Compound, Symmetry, System, Theory, Remark, Result
Ba6Ni5O15, No. 155, "+2% biaxial strain in the (10-10) plane, other dimensions held", AK13, -, largest spin moment on one atom 1.611 μB
FeGeO2, No. 129, on the lattice of SnGeO2, HSE06 hybrid DFT, -, largest spin moment on one atom 3.670 μB
VCuTe2, P21/m, spins 90° spiral, HSE06 hybrid DFT, -, largest spin moment on one atom 2.107 μB
Cu2Cr3SbSe8, R-3m, spins 120° order, AM05, -, largest spin moment on one atom 2.907 μB; energy relative to the parallel start 68.06 meV per Cr atom
C10H6Br2CuI4N2, No. 2, -, HSE06+D3(BJ), -, largest spin moment on one atom 0.613 μB
RbCrVCl6, P-31c, -, r2SCAN meta-GGA, -, largest spin moment on one atom 3.119 μB
Ag2CrS2F, P-3m1, spins parallel, M06-SX, -, largest spin moment on one atom 3.186 μB
Mn2GeCl6, No. 12, on the lattice of Mn2GeBr6, DFT-LDA, -, largest spin moment on one atom 4.365 μB
β-U3O8, -, -, GGA-PBEsol, -, largest spin moment on one atom 0.636 μB; energy relative to the Cmmm structure 5.48 meV/atom
FeI3, No. 148, -, DFT-LDA, doubtful: the smearing may have much effect on the result, largest spin moment on one atom 3.381 μB
Rb2LiCrI6, P-3m1, -, r2SCAN meta-GGA, -, largest spin moment on one atom 3.199 μB
C10H2CuF12O4, P-1, at 3 GPa, DFT-LDA, -, largest spin moment on one atom 0.534 μB
KFeO6I, No. 149, at 5 GPa, r2SCAN meta-GGA, -, largest spin moment on one atom 1.793 μB
La2NiAlO6, No. 148, spins alternating (10-11) planes, r2SCAN meta-GGA, -, largest spin moment on one atom 0.890 μB; energy relative to the ferromagnetic start -101.6 meV per Ni atom
ScMnAsO, No. 129, spins up-up-down-down, r2SCAN meta-GGA, -, largest spin moment on one atom 2.829 μB
HfCrRuAl, F-43m, +0.8% biaxial strain in the (111) plane, r2SCAN meta-GGA, -, "largest spin moment on one atom 3.218 μB; energy relative to the unstrained cell 2.273 meV/atom; mean in-plane stress, positive in tension 2.901 GPa"